DFT results

compound; symmetry; method; remark; result
GeSe; R3̄m; r2SCAN + spin-orbit coupling; The undoped crystal's own electrons and holes change the coefficient by 10 μV/K or more up to 10¹⁹ per cm³ at 300 K, up to 10²⁰ at 600 K and up to 10²⁰ at 900 K, and the second set's often at heavier doping and lower temperature too. Those values, of which some even have their sign reversed, hang on the gap, and on giving electrons and holes the same relaxation time. r2SCAN usually makes a gap too narrow. HSE06 gives these bands a gap of 0.19 eV; "undoped Seebeck coefficient α at 300 K (scattering rate ∝ DOS) 23 uV/K; undoped Seebeck coefficient α at 600 K (scattering rate ∝ DOS) 49 uV/K; undoped Seebeck coefficient α at 900 K (scattering rate ∝ DOS) 52 uV/K"
Cd₃BeO₄; Pmn2₁; r2SCAN + spin-orbit coupling; The undoped crystal's own electrons and holes change the coefficient by 10 μV/K or more up to 10¹⁹ per cm³ at 900 K, and the second set's often at heavier doping and lower temperature too. Those values, of which some even have their sign reversed, hang on the gap, and on giving electrons and holes the same relaxation time. r2SCAN usually makes a gap too narrow. HSE06 gives these bands a gap of 1.84 eV; "undoped Seebeck coefficient α at 600 K (scattering rate ∝ DOS) -701 uV/K; undoped Seebeck coefficient α at 900 K (scattering rate ∝ DOS) -444 uV/K"
TaFeP; Pnma; HSE06 + spin-orbit coupling; -; "undoped Seebeck coefficient α at 300 K (scattering rate ∝ DOS) -2 uV/K; undoped Seebeck coefficient α at 600 K (scattering rate ∝ DOS) -6 uV/K; undoped Seebeck coefficient α at 900 K (scattering rate ∝ DOS) -10 uV/K"
Tl₂HgSiSe₄; I4̄2m; HSE06 + spin-orbit coupling; -; "undoped Seebeck coefficient α at 600 K (scattering rate ∝ DOS) -544 uV/K; undoped Seebeck coefficient α at 900 K (scattering rate ∝ DOS) -408 uV/K"
defect chalcopyrite ZnIn₂Te₄; -; HSE06 + spin-orbit coupling; -; undoped Seebeck coefficient α at 900 K (scattering rate ∝ DOS) -679 uV/K
Ag₂SnSe₂S; Cmc2₁; r2SCAN + spin-orbit coupling; The undoped crystal's own electrons and holes change the coefficient by 10 μV/K or more up to 10¹⁸ per cm³ at 300 K, up to 10¹⁹ at 600 K and up to 10²⁰ at 900 K, and the second set's often at heavier doping and lower temperature too. Those values, of which some even have their sign reversed, hang on the gap, and on giving electrons and holes the same relaxation time. r2SCAN usually makes a gap too narrow. HSE06 gives these bands a gap of 0.80 eV; "undoped Seebeck coefficient α at 300 K (scattering rate ∝ DOS) -362 uV/K; undoped Seebeck coefficient α at 600 K (scattering rate ∝ DOS) -164 uV/K; undoped Seebeck coefficient α at 900 K (scattering rate ∝ DOS) -107 uV/K"
Ba₃Si₂As₄; C2/c; r2SCAN + spin-orbit coupling; The undoped crystal's own electrons and holes change the coefficient by 10 μV/K or more up to 10¹⁹ per cm³ at 900 K, and the second set's often at heavier doping and lower temperature too. Those values hang on the gap, and on giving electrons and holes the same relaxation time. r2SCAN usually makes a gap too narrow. HSE06 gives these bands a gap of 1.32 eV; "undoped Seebeck coefficient α at 600 K (scattering rate ∝ DOS) -851 uV/K; undoped Seebeck coefficient α at 900 K (scattering rate ∝ DOS) -571 uV/K"
BaAs₂; Pc; r2SCAN + spin-orbit coupling; The undoped crystal's own electrons and holes change the coefficient by 10 μV/K or more up to 10¹⁹ per cm³ at 600 K and up to 10²⁰ at 900 K, and the second set's often at heavier doping and lower temperature too. Those values, of which some even have their sign reversed, hang on the gap, and on giving electrons and holes the same relaxation time. r2SCAN usually makes a gap too narrow. HSE06 gives these bands a gap of 0.82 eV; "undoped Seebeck coefficient α at 300 K (scattering rate ∝ DOS) -860 uV/K; undoped Seebeck coefficient α at 600 K (scattering rate ∝ DOS) -437 uV/K; undoped Seebeck coefficient α at 900 K (scattering rate ∝ DOS) -287 uV/K"